Computed values

- 4H-SiC [P63mc], As on Si's site next to Cl on C's site, on the hexagonal site of C and the hexagonal site of Si, net spin 1 μB at charge +1 and 0 μB at charge 0: HSE06 (remark: depends on the cell's size; such values missed their lab check) emission FWHM at 0 K for hole capture in charge state 0 0.47 eV